Simulation summary

1. cubic Ir<sub>6</sub>Mn<sub>2</sub>B (Fm-3m): DFT-r2SCAN bulk modulus 270 GPa
2. triclinic Cr<sub>2</sub>Mg<sub>2</sub>O<sub>7</sub> (P-1): r2SCAN+U bulk modulus 92 GPa
3. orthorhombic ZnY<sub>2</sub>Sb (Amm2): r2SCAN+rVV10 bulk modulus 73 GPa
4. SrCrSi4O10 (P4/ncc): r2SCAN+U bulk modulus 99 GPa
5. monoclinic RbC<sub>4</sub>N<sub>5</sub> (P2<sub>1</sub>/c): DFT-r2SCAN bulk modulus 13 GPa
6. ZrTa4Mo5 (P4/mmm): DFT-r2SCAN bulk modulus 215 GPa
7. Nb11Mo (Cmmm): DFT-r2SCAN bulk modulus 181 GPa
8. monoclinic VCaP<sub>4</sub>O<sub>12</sub> (C2/c): r2SCAN+U bulk modulus 53 GPa